DFT results

Ga1 N1, iridium-on-gallium substitution (Ir$_{Ga}$), overall spin moment 2 μB when the defect charge is 0, 3 μB when it is -1 by DD-r²SCAN (remark: such barriers missed their lab check, and real ones can be far lower) → classical barrier for electron capture at charge state 0 (configuration-coordinate diagram) 0.03 eV, ΔE$_{b}$ for e⁻ capture (Marcus), initial charge state 0 0.03 eV, Marcus activation energy for hole capture by the defect in charge state -1 1.48 eV
Ge, ruthenium on a lattice site (Ru$_{Ge}$), overall spin moment 0 μB when the defect charge is 0, 1 μB when it is -1 by DD-r²SCAN (remark: one charge would lose its carrier to a band; such barriers missed their lab check, and real ones can be far lower) → classical barrier for electron capture at charge state 0 (configuration-coordinate diagram) 0.02 eV
monoclinic HfO2 (P21/c), interstitial Cu, net spin 1 μB at charge +2 and 0 μB at charge +1 by HISS (remark: one vibration describes it poorly; the host also self-traps holes; such barriers missed their lab check, and real ones can be far lower) → classical barrier for hole capture at charge state +1 (configuration-coordinate diagram) 0.54 eV, Marcus activation energy for hole capture by the defect in charge state +1 0.19 eV
monoclinic ZrO$_{2}$, indium-on-zirconium substitution (In$_{Zr}$), overall spin moment 1 μB when the defect charge is 0, 0 μB when it is -1 by HISS (remark: the same atoms are lower as another defect; such barriers missed their lab check, and real ones can be far lower) → classical barrier for electron capture at charge state 0 (configuration-coordinate diagram) 1.83 eV
4H-SiC, hydrogen in an interstitial position paired with a beryllium-on-silicon substitution (H$_{i}$–Be$_{Si}$), at the k site of the Si sublattice, magnetization 1 μB (charge state 0) and 0 μB (charge state -1), metastable geometry in charge state -1 by HISS (remark: from an extrapolated curve; such barriers missed their lab check, and real ones can be far lower) → classical barrier for hole capture at charge state -1 (configuration-coordinate diagram) 0.00 eV, Marcus activation energy for hole capture by the defect in charge state -1 0.00 eV
Mg1 O1, phosphorus-on-oxygen substitution (P$_{O}$), overall spin moment 1 μB when the defect charge is 0, 0 μB when it is -1 by HISS (remark: the carrier changes its orbital on the way; from an extrapolated curve; such barriers missed their lab check, and real ones can be far lower) → classical barrier for hole capture at charge state -1 (configuration-coordinate diagram) 1.56 eV
monoclinic Ga$_{2}$O$_{3}$, carbon-on-oxygen substitution (C$_{O}$), 4-coordinate O site, mean O–Ga bond length 2.01 Å, spin-only moments 1 μB (charge -1) and 0 μB (charge -2), charge -1 in a higher-lying local minimum by HISS (remark: such barriers missed their lab check, and real ones can be far lower) → classical barrier for electron capture at charge state -1 (configuration-coordinate diagram) 0.00 eV, ΔE$_{b}$ for e⁻ capture (Marcus), initial charge state -1 0.01 eV
Hf1 O4 Si1 (I4$_{1}$/amd), hydrogen in an interstitial position (H$_{i}$), overall spin moment 0 μB when the defect charge is +1, 1 μB when it is 0 by HISS (remark: one charge is never the lowest (negative U); the carrier changes its orbital on the way; one vibration describes it poorly; from an extrapolated curve; such barriers missed their lab check, and real ones can be far lower) → classical barrier for electron capture at charge state +1 (configuration-coordinate diagram) 0.64 eV